First-principles data

Task: estimate the rev-vdW-DF2 result for tetragonal ordered Rb0.5Li0.5I (space group #123) (remark: doubtful: the cell and its end members may not have kept one structure).
Answer: excess enthalpy over a mechanical mixture of Fm-3m RbI and Fm-3m LiI 151.6 meV/atom